DFT results

crystal	space group	functional	atomic volume [A^3/atom]
copper titanium oxide CuTiO2	No. 2	r²SCAN+U	11.4
palladium arsenide Pd5As3	No. 38	r²SCAN+rVV10	16.9
nickel indium oxide Ni2In2O5	No. 15	r²SCAN+U	11.6
Hf-Nb-Ni compound HfNbNi2	No. 160	r2SCAN	14.6